Simulation summary

1. Co1 Th1 (Cmcm), (010) face, top layer Th, then Co: r2SCAN meta-GGA directionally averaged tensile surface stress 2.4 N/m
2. Al1 Ba1 F1 O4 Sr2 (I4/mcm), point defect Vac_Ba: r2SCAN with HSE06 band edges zero-phonon transition energy for electron capture by the q = -1 defect 4.71 eV, lattice reorganization energy λ (e⁻ capture, initial q = -1) 1.24 eV, mean phonon energy ħω for electron capture at q = -1 58 meV, Huang–Rhys factor (lower bound) for electron capture in the -1 charge state 21.5, classical barrier for nonradiative electron capture in the -1 charge state 2.43 eV, Eem (radiative e⁻ capture, initial charge -1) 3.47 eV
3. hexagonal TaSi₂, (101̄0) face, top layer half a layer of Ta, then 2 Si: r2SCAN meta-GGA work function 4.02 eV; vs experimental value: TaSi2 (P6222): work function = 4.71 eV (298 K)
4. Al2O3, Ga migration by the interstitial mechanism, corundum, charge +1: HSE06 hybrid DFT (remark: this method missed its lab check) migration energy Em for 3D transport 1.83 eV